When tetragonal In1 Pd2 Ta1 in P4/mmm is calculated with hybrid DFT (HSE06), the Debye temperature derived from elastic moduli is 263.8 K.
When cubic Fe1 Sb1 Y3 in Pm-3m is calculated with HSEsol, the Debye temperature derived from elastic moduli is 255.9 K.
We ran DFT (PBEsol) on orthorhombic C1 N5 V6 in Amm2 and found that its Debye temperature derived from elastic moduli is 870.3 K.
When Pd2AuAl in P4/mmm is calculated with DFT (r2SCAN), the Debye temperature derived from elastic moduli is 274.1 K.